According to r2SCAN+rVV10, one cadmium atom on an unsupported 1T-ZrS2 monolayer with two sulfur vacancies, one on each side, at the closest possible distance (where it lands) (remark: this method missed its lab check) has a perpendicular distance from the mid-plane of the sheet of 2.02 Å.
According to r2SCAN+rVV10, one strontium atom on an unsupported 1T-PtS2 monolayer with two sulfur vacancies, one on each side, at the closest possible distance (at the transition state for passing through) has a perpendicular distance from the mid-plane of the sheet of 1.24 Å, a net atomic charge of Sr from Bader analysis of 1.53 e, a Hirshfeld moment on Sr of 0.00 μ_B, a total magnetic moment of 0.0 μ_B, a nearest-neighbour Sr–Pt distance of 2.90 Å and a nearest-neighbour Sr–S distance of 2.96 Å.
According to r2SCAN+rVV10, Y adatom on free-standing 1H-MoTe2 monolayer with a Mo monovacancy (at its deepest site) has a perpendicular distance from the mid-plane of the sheet of 0.00 Å, a net atomic charge of Y from Bader analysis of 1.66 e, a Hirshfeld moment on Y of 0.15 μ_B, a total magnetic moment of 3 μ_B and a nearest-neighbour Y–Te distance of 2.94 Å.